We ran BEEF-vdW on the (11-20) surface of Ir3Co in R-3m (6.7 Å film) (remark: doubtful: it includes the strain energy of another functional's geometry) and found that its surface formation energy is 2.77 J m⁻².
When hexagonal GdCuGe in P6$_3$/mmc is calculated with DFT (PBEsol) (remark: without LO-TO splitting), the top zone-centre optical mode is 240 cm^-1.
We ran BEEF-vdW on the V$_{\mathrm{Hf}}$ (q = 0) defect in tetragonal HfZrMoRh in P4mm (32-atom cell) and found that its D(E) averaged from about 0.4 eV below to about 0.4 eV above E$_F$ is 0.839 states/eV per atom.
We ran r2SCAN meta-GGA on the Cd$_{\mathrm{Gd}}$ defect (site 2 of 2) in cubic Gd$_2$O$_3$ (1 in 16) and found that its energy of substitution is 8.01 eV.
When tetragonal ZrPS (100) in P4/nmm (3.6 Å film) is calculated with r²SCAN+SOC, the theoretical E$_g$ is 0.00 eV.
We ran TPSS on the V$_{\mathrm{Sb}}$ (q = 0) defect (next to 3 Cu) in hexagonal Sr$_2$NiCuSb$_2$ in P$\bar{6}$m2 (24-atom cell, from the pure elements) (remark: doubtful: it includes the strain energy of another functional's geometry) and found that its E$_{form}$ is 3.19 eV.
When cubic TiVCrMn in F$\bar{4}$3m is calculated with r²SCAN-L (remark: doubtful: it includes the strain energy of another functional's geometry), the formation energy is -0.09 eV per atom.
When the S$_{\mathrm{Se}}$ (q = 0) defect in a sheet of NbWS$_3$Se (36-atom cell, from the pure elements) is calculated with DFT (PBEsol), the E$_{form}$ is -0.44 eV.
We ran HSE06 hybrid DFT on TiCoGe in Pnma and found that its mean atomic volume is 13.4 Å3/atom.
When trigonal Y$_2$Cu$_6$Al (11$\bar{2}$0) in P$\bar{3}$m1 (10.7 Å film) is calculated with HSE06 hybrid DFT, the workfunction is 4.10 eV.
When triclinic ordered CuIn$_{0.5}$Al$_{0.5}$S$_{1.5}$Te$_{0.25}$Se$_{0.25}$ in P1 is calculated with DFT (PBEsol), the enthalpy of mixing ΔH$_{mix}$ from the P1 end members Cu$_2$InAlS$_3$Se and Cu$_2$InAlS$_3$Te is 2.861 meV per atom.
We ran r²SCAN+SOC on hexagonal Sc$_3$Rh$_2$PdGa$_3$ in P$\bar{6}$2m (remark: doubtful) and found that its D(E) averaged from about 0.2 eV below to about 0.2 eV above E$_F$ is 0.598 states/eV per atom.
We ran DFT (PBEsol) on Ag2HgGeSSe3 in Cm (remark: without LO-TO splitting) and found that its top zone-centre optical mode is 339 cm^-1.
When Cl substituting for S (site 4 of 4) in Pt5S4Se3Te3 in P1 (1 in 8) is calculated with r²SCAN+D3(BJ), the lattice constant a is 3.746 Å, the b-axis lattice constant is 6.541 Å, the c is 13.96 Å, the ⟨d⟩ from the doped site to its 3 NNs is 2.667 Å and the change in cell volume per atom is 1.506 %.
When rhombohedral Sc$_7$NiI$_{12}$ in R$\bar{3}$ is calculated with DFT (PBEsol) (remark: doubtful: the moment doesn't fit the electron count, so bands are partly filled on this k-mesh), the theoretical widest gap in the density of states around E$_F$ is 0.252 eV and the theoretical electronic gap between occupied and empty levels is 0.000 eV.
We ran DFT (PBEsol) on the (100) surface of GdFe2B2 in I4/mmm (3.6 Å film) and found that its mean nearest-neighbor separation is 2.017 Å, its geometric slab thickness excluding atomic radii is 2.769 Å and its shortest interatomic distance d$_{min}$ is 1.731 Å.